Calculated properties

Cu2Cd0.25Fe0.75GeSe4 (I-42m, No. 121), substitutionally disordered alloy by DFT (r2SCAN) => average Cd–Se nearest-neighbor distance 2.64 angstrom, average Fe–Se nearest-neighbor distance 2.45 angstrom
HfxCr1−xO2 (x = 0.875) (P21/c, No. 14), substitutionally disordered alloy by DFT (r2SCAN) => average Hf–O nearest-neighbor distance 2.15 angstrom, average Cr–O nearest-neighbor distance 2.11 angstrom
GdxBi1−xVO4 (x = 0.5) (I41/amd, No. 141), substitutionally disordered alloy by DFT (r2SCAN) => average Gd–O nearest-neighbor distance 2.41 angstrom, average Bi–O nearest-neighbor distance 2.44 angstrom
MgxV1−xS (x = 0.938) (Fm-3m, No. 225), substitutionally disordered alloy by DFT (r2SCAN) => average Mg–S nearest-neighbor distance 2.60 angstrom, average V–S nearest-neighbor distance 2.57 angstrom
PbxIr1−xO2 (x = 0.5) (P42/mnm, No. 136), substitutionally disordered alloy by DFT (r2SCAN) => average Pb–O nearest-neighbor distance 2.18 angstrom, average Ir–O nearest-neighbor distance 2.00 angstrom
SnS0.1Te0.9 (Pnma), random alloy by r2SCAN+rVV10 => average Sn–S nearest-neighbor distance 2.65 angstrom, average Sn–Te nearest-neighbor distance 2.97 angstrom
MgTe1−xSex (x = 0.75) (P63mc, No. 186), substitutionally disordered alloy by r2SCAN+rVV10 => average Mg–Te nearest-neighbor distance 2.76 angstrom, average Mg–Se nearest-neighbor distance 2.58 angstrom
Bi3SbTe3 (R-3m), random alloy by r2SCAN+rVV10 => average NN distance d(Bi–Bi) 3.05 angstrom, average Bi–Sb nearest-neighbor distance 2.98 angstrom, average Bi–Te nearest-neighbor distance 3.16 angstrom, average NN distance d(Sb–Sb) 2.90 angstrom, average Sb–Te nearest-neighbor distance 3.11 angstrom